First-principles data

| Compound | System | Method | Remark | Result |
|---|---|---|---|---|
| wurtzite Al0.75Sc0.25N in which Zn replaces 2.08% of the cations and O replaces 2.08% of the anions | no applied stress, one SQS realization with cell contents Al35Sc12ZnN47O, uniformly poled (one domain) | HSE06 | not checked against measurements | elastic constant C11 328 GPa; elastic constant C12 145 GPa; elastic constant C13 129 GPa; elastic constant C33 246 GPa; elastic constant C44 105 GPa |
| wz-AlN:Mg,Ti with 16.7% Mg and 16.7% Ti as percentages of all cation sites | (0001)-oriented film at -3% biaxial strain, single Al32Mg8Ti8N48 special quasirandom structure, monodomain | r²SCAN+rVV10 | not checked against measurements | elastic constant C11 372 GPa; elastic constant C12 171 GPa; elastic constant C13 126 GPa; elastic constant C33 348 GPa; elastic constant C44 85 GPa |
| wz-GaN:Li,Si with 4.17% Li and 8.33% Si as percentages of all cation sites | no applied stress, one SQS realization with cell contents Ga42Si4Li2N48, uniformly poled (one domain) | r²SCAN | not checked against measurements | elastic constant C11 352 GPa; elastic constant C12 126 GPa; elastic constant C13 92 GPa; elastic constant C33 391 GPa; elastic constant C44 98 GPa |
| polar Pca2₁ phase of ZrO2 with 12.5 cat.% Ce | (001) film, +2% biaxial strain, Zr28Ce4O64 SQS cell, single domain, axis 1 = long axis, axis 3 ∥ P (fluorite reference) | r²SCAN | not checked against measurements | elastic constant C11 187 GPa; elastic constant C22 341 GPa; elastic constant C33 334 GPa; elastic constant C23 110 GPa; elastic constant C13 57 GPa; elastic constant C12 55 GPa |
| wz-GaN:Ca,Sn with 16.7% Ca and 16.7% Sn as percentages of all cation sites | no applied stress, one SQS realization with cell contents Ga32Ca8Sn8N48, uniformly poled (one domain) | r²SCAN+rVV10 | not checked against measurements | elastic constant C11 256 GPa; elastic constant C12 117 GPa; elastic constant C13 100 GPa; elastic constant C33 255 GPa; elastic constant C44 67 GPa |
| polar orthorhombic (Pca21) HfO2 with Fe on 6.25% of the cation sites and compensating vacancies on 1.56% of the O sites | stress-free, one quasi-random Hf30Fe2O63 cell, single domain, axis 1 the long one and 3 along the polarization as counted from fluorite | PBEsol | not checked against measurements | elastic constant C11 335 GPa; elastic constant C22 369 GPa; elastic constant C33 372 GPa; elastic constant C23 119 GPa; elastic constant C13 97 GPa; elastic constant C12 125 GPa |
| polar orthorhombic (Pca21) HfO2 with Be on 3.12% of the cation sites and compensating vacancies on 1.56% of the O sites | (001) film at +2% biaxial strain, one quasi-random Hf31BeO63 cell, single domain, axis 1 the long one and 3 along the polarization as counted from fluorite | PBEsol | not checked against measurements | elastic constant C11 243 GPa; elastic constant C22 341 GPa; elastic constant C33 319 GPa; elastic constant C23 97 GPa; elastic constant C13 68 GPa; elastic constant C12 77 GPa |
| polar Pca2₁ phase of ZrO2 with 6.25 cat.% Ti | (111) film, +2% biaxial strain, Zr30Ti2O64 SQS cell, single domain, axis 1 = long axis, axis 3 ∥ P (fluorite reference) | r²SCAN+rVV10 | not checked against measurements | elastic constant C11 247 GPa; elastic constant C22 356 GPa; elastic constant C33 362 GPa; elastic constant C23 109 GPa; elastic constant C13 60 GPa; elastic constant C12 82 GPa |
| vacancy-compensated Gd-doped Pca2₁ ZrO2, Gd on 18.8% of cation sites and vacancies on 4.69% of O sites | zero external stress, one Zr26Gd6O61 SQS supercell, one domain, index 1 for the long axis and 3 for the polar axis, pointing along P relative to fluorite | PBEsol | not checked against measurements; the polar phase is strongly distorted; a more distorted form of the stress-free polar phase is lower; linear only in small strains | elastic constant C11 299 GPa; elastic constant C22 357 GPa; elastic constant C33 354 GPa; elastic constant C23 128 GPa; elastic constant C13 101 GPa; elastic constant C12 124 GPa |
| wz-AlN:Zn,Ti with 12.5% Zn and 12.5% Ti as percentages of all cation sites | no applied stress, one SQS realization with cell contents Al36Zn6Ti6N48, uniformly poled (one domain) | r²SCAN+rVV10 | not checked against measurements | elastic constant C11 356 GPa; elastic constant C12 146 GPa; elastic constant C13 121 GPa; elastic constant C33 303 GPa; elastic constant C44 103 GPa |
| w-AlN:B with B at 4.17% of cation sites | no applied stress, one SQS realization with cell contents Al46B2N48, uniformly poled (one domain) | HSE06 | not checked against measurements | elastic constant C11 415 GPa; elastic constant C12 143 GPa; elastic constant C13 112 GPa; elastic constant C33 390 GPa; elastic constant C44 125 GPa |
| w-AlN:In with In at 16.7% of cation sites | (0001)-oriented film at +1% biaxial strain, single Al40In8N48 special quasirandom structure, monodomain | r²SCAN | not checked against measurements | elastic constant C11 347 GPa; elastic constant C12 119 GPa; elastic constant C13 102 GPa; elastic constant C33 335 GPa; elastic constant C44 108 GPa |